Simulation summary

Within DFT-HSE06, NbWAsP (Imm2) is found to have a density of states N(E) averaged over approximately E_F ± 0.2 eV of 0.325 states/eV per atom and an average v_F of 5.752 10⁵ m/s.
SnGe (R-3m) (ε_biax = +1% in the (0001) plane) was studied in GAM, where its density of states N(E) averaged over approximately E_F ± 0.2 eV equals 0.200 states/eV per atom, its average v_F equals 4.562 10⁵ m/s, its total energy per atom referenced to zero strain equals 1.292 meV/atom and its mean in-plane stress σ_∥ (positive = tensile) equals 0.734 GPa.